Formula; Symmetry; System; Theory; Result
CaNa2O2; No. 164; -; DFT-PBEsol; "shear modulus (Hill average) 41.82 GPa; Young's modulus (Hill average) 103.6 GPa; elastic constant C11 137.7 GPa; elastic constant C12 51.77 GPa; elastic constant C13 40.29 GPa"
strontium aluminate; No. 11; -; DFT-PBEsol; "shear modulus (Hill average) 84.01 GPa; Young's modulus (Hill average) 212.7 GPa; Poisson's ratio (Hill average) 0.266; longitudinal speed of sound in a polycrystal 7.734 km/s; transverse speed of sound in a polycrystal 4.366 km/s"
CuPdRhTi; No. 47; -; PET-OMAD-S (machine-learned potential); "shear modulus (Hill average) 88.95 GPa; Young's modulus (Hill average) 231.1 GPa; Poisson's ratio (Hill average) 0.299; longitudinal speed of sound in a polycrystal 5.599 km/s; transverse speed of sound in a polycrystal 2.999 km/s; elastic Debye temperature 419.2 K"
LuBa2PO6; No. 225; -; DFT-PBEsol; "shear modulus (Hill average) 102.7 GPa; Young's modulus (Hill average) 256.4 GPa; Poisson's ratio (Hill average) 0.249; longitudinal speed of sound in a polycrystal 6.310 km/s; transverse speed of sound in a polycrystal 3.650 km/s"
InSc3O4Cl2Br2; No. 42; -; rVV10; "shear modulus (Hill average) 23.53 GPa; Young's modulus (Hill average) 58.83 GPa; highest zone-centre vibration of the computed cell 607.5 cm⁻¹; energy of mixing from Sc2O2ClBr and In2O2ClBr in the Pmm2 structure 20.54 meV/atom; Poisson's ratio (Hill average) 0.250"
Ga5N2PSbAs; No. 8; -; PET-MAD-S 1.6 (machine-learned potential); "shear modulus (Hill average) 49.44 GPa; Young's modulus (Hill average) 124.4 GPa; Poisson's ratio (Hill average) 0.258; longitudinal speed of sound in a polycrystal 5.212 km/s; transverse speed of sound in a polycrystal 2.975 km/s; elastic Debye temperature 375.9 K"
CaMgSe2; P4/mmm; -; PET-MAD-S 1.6 (machine-learned potential); "shear modulus (Hill average) 37.66 GPa; Young's modulus (Hill average) 92.53 GPa; energy relative to the R-3m structure 47.34 meV/atom; Poisson's ratio (Hill average) 0.229; longitudinal speed of sound in a polycrystal 5.228 km/s; transverse speed of sound in a polycrystal 3.101 km/s"
Ga5N4Sb; No. 8; -; MACE-MPA-0 (machine-learned potential); "shear modulus (Hill average) 48.79 GPa; Young's modulus (Hill average) 124.0 GPa; Poisson's ratio (Hill average) 0.271; longitudinal speed of sound in a polycrystal 5.036 km/s; transverse speed of sound in a polycrystal 2.823 km/s; elastic Debye temperature 385.6 K"
PbNa2GeTe4; No. 121; -; DFT-PBEsol; "shear modulus (Hill average) 3.85 GPa; Young's modulus (Hill average) 10.96 GPa; highest zone-centre vibration of the computed cell 212.6 cm⁻¹; Poisson's ratio (Hill average) 0.423; longitudinal speed of sound in a polycrystal 2.229 km/s; transverse speed of sound in a polycrystal 0.812 km/s"
Mg2Zn3S2Se3; R3m; -; PET-OMat-S (machine-learned potential); "shear modulus (Hill average) 23.23 GPa; Young's modulus (Hill average) 60.99 GPa; elastic constant C11 91.18 GPa; elastic constant C12 38.10 GPa; elastic constant C13 32.64 GPa; elastic constant C33 100.3 GPa"
scheelite-type hafnium germanate; -; -; DFT-PBEsol; "shear modulus (Hill average) 99.53 GPa; Young's modulus (Hill average) 261.8 GPa; elastic constant C11 434.9 GPa; elastic constant C12 179.1 GPa; elastic constant C13 141.9 GPa; elastic constant C33 348.9 GPa"
Mg2Na2SbAs; No. 129; 2 + 2 superlattice; DFT-PBEsol; "shear modulus (Hill average) 18.10 GPa; Young's modulus (Hill average) 45.62 GPa; elastic constant C11 70.16 GPa; elastic constant C12 6.35 GPa; elastic constant C13 18.43 GPa; elastic constant C33 58.54 GPa"
RhCuAl6; Cmmm; -; PET-OMAD-S (machine-learned potential); "shear modulus (Hill average) 35.51 GPa; Young's modulus (Hill average) 95.67 GPa; Poisson's ratio (Hill average) 0.347; longitudinal speed of sound in a polycrystal 5.710 km/s; transverse speed of sound in a polycrystal 2.765 km/s; elastic Debye temperature 377.9 K"
HfFeIrZn; F-43m; -; MACE-MPA-0 (machine-learned potential); "shear modulus (Hill average) 64.58 GPa; Young's modulus (Hill average) 171.8 GPa; elastic constant C11 210.4 GPa; elastic constant C12 147.8 GPa; elastic constant C44 104.5 GPa; Poisson's ratio (Hill average) 0.330"
CaSiF6; Fm-3m; -; DFT-PBEsol; "shear modulus (Hill average) 28.10 GPa; Young's modulus (Hill average) 73.98 GPa; elastic constant C11 171.7 GPa; elastic constant C12 14.81 GPa; elastic constant C44 11.73 GPa"
PtNiTi2; No. 99; -; PET-OMat-S (machine-learned potential); "shear modulus (Hill average) 53.98 GPa; Young's modulus (Hill average) 143.8 GPa; elastic constant C11 173.6 GPa; elastic constant C12 117.6 GPa; elastic constant C13 120.7 GPa; elastic constant C33 231.1 GPa"